Compound; Space group; Case; Theory; Result
CuSiSbS; R3m; using the CuSiAsS cell parameters; mBJ+SOC; theoretical electronic band gap 0.46 eV
CdSnSe2; P4/mmm; -; MS-PBEl; "DOS near EF (about ±0.4 eV) 0.174 states/eV per atom; ΔE_mix vs. Fm-3m CdSe and Fm-3m SnSe 7.864 meV/atom"
LaScNiCu; Amm2; -; PBEsol; heat of formation -0.24 eV/atom
α-Ga2O3; R-3c; -3.6% biaxial strain in the (10-10) plane; PBEsol; "elastic strain energy 30.14 meV/atom; mean in-plane stress (negative in compression) -14.11 GPa"